HSE06 run on BaSrTl2I6 [R3], [0001] axis strained uniaxially by +4.5% finished: calculated band gap E_g = 4.13 eV
HSE06 run on Re3Se2Te4 [P-6m2] finished: calculated band gap E_g = 0.00 eV
PBEsol run on LuCu2O4 [I4_1/a], [001] axis strained uniaxially by -2% finished: calculated band gap E_g = 0.00 eV
BEEF-vdW run on RuAgF6 [P-31c] finished: calculated band gap E_g = 0.75 eV
HSE06 run on Cd3Zn4SSe6 [Cm] finished: calculated band gap E_g = 1.91 eV
r²SCAN run on Sn4Pb [P-3m1], on the lattice of In4Pb finished: calculated band gap E_g = 0.00 eV
r²SCAN run on Fe5Pb [Cmmm] finished: calculated band gap E_g = 0.00 eV
HSE06+D3(BJ) run on C2N2Se3 [Pnma], P = 2 GPa finished: calculated band gap E_g = 2.75 eV
HSE06+D3 run on LaFCl2 [R3m], [1-100] axis strained uniaxially by +0.5% finished: calculated band gap E_g = 5.97 eV
r2SCAN0 run on Ru2As2TeSe [P-1] finished: calculated band gap E_g = 2.49 eV
LDA run on C2I4O2Pt2 [C2/c], P = 2 GPa finished: calculated band gap E_g = 1.38 eV
LDA run on CdMnS2 [Cm], -1% equibiaxial strain in (100) finished: calculated band gap E_g = 1.03 eV [measured: unstrained Mn0.5Cd0.5S (alloy): optical gap 2.24 eV (powder, direct-gap plot, (αhν)^2, diffuse reflectance Tauc plot)]